DFT results

Formula & Symmetry & System & Method & Calculated electronic band gap [eV] & experiment \\
\hline
MgS & P4$_{2}$/mnm & under 4 GPa pressure & HSE06 & 4.72 & - \\
La2PdIrGa4 & Amm2 & - & HSE12+SOC & 0.00 & - \\
InGaAl4P2As4 & Cm & biaxial ε_∥ = +1%, (100) plane & PBEsol & 1.32 & - \\
BeZn$_{3}$Se$_{2}$Te$_{2}$ & Pmm2 & - & HSE06 & 2.35 & - \\
ZnAl$_{2}$SiP$_{4}$ & I-42m & - & B3LYP+SOC & 2.86 & - \\
CsIrS2 & P63/mmc & - & HSE06 & 2.25 & - \\
TaIrCoAl & R3m & - & SCAN0 & 1.93 & - \\
chalcopyrite LiInS2 & I-42d & - & LDA & 2.00 & LiInS2 (orthorhombic, Pna21): band gap = 3.57 eV \\
GeTe$_{2}$ & Pbcn & applied [100]–[001] shear of +6.75% & vdW-DF3-opt2 & 0.00 & GeTe2 (phase not stated): optical gap = 0.7 eV (film, crystallised by annealing at 200 C, 100 nm thick, Tauc plot) \\
LiTe & P-1 & - & PBEsol & 0.00 & - \\
ordered AlP$_{0.2}$As$_{0.2}$Sb$_{0.6}$ & Imm2 & under 2 GPa pressure & PBEsol+D3(BJ) & 0.85 & - \\
Sn$_{2}$Ge$_{5}$C & R3m & - & PBEsol & 0.00 & - \\
Ta$_{2}$Mo$_{3}$C$_{2}$N$_{3}$ & P-6m2 & - & PBEsol & 0.00 & - \\
CuAl$_{3}$As$_{2}$Se$_{2}$ & P-4m2 & - & N12-SX & 2.06 & - \\
SrCa3O4 & Pm-3m & - & HSE06 & 5.02 & - \\
KH4WNS4 & I-4 & - & HSE06+D3 & 2.91 & - \\
Ti$_{2}$Mg & C2/m & - & HSE06 & 0.00 & - \\
cubic BaTiO3 & Pm-3m & - & HISS & 3.99 & band gap = 3.41 eV (thermal gap from high-temperature equilibrium conductivity (above 600 C), conductivity minimum vs PO2) \\
CaSnTe$_{2}$ & R-3m & same cell size and shape as SrSnTe$_{2}$ & HSE06 & 1.60 & - \\
Zn$_{3}$IrAu$_{2}$ & P4/mmm & - & rMS-RPBEl & 0.00 & - \\
GaAlN2 & P4/mmm & at 6 GPa & LMBJ & 2.92 & - \\
ordered AlAs$_{0.5}$Sb$_{0.5}$ & C222 & - & HSE06 & 1.74 & - \\
B$_{3}$As$_{2}$Sb & P-4m2 & same cell size and shape as B$_{3}$P$_{2}$Sb & HSE06 & 1.12 & - \\
ordered Sc$_{0.25}$Ga$_{0.25}$Al$_{0.5}$N & Cm & uniaxial strain ε = -1% along [001] & DD-RSH-CAM & 4.87 & - \\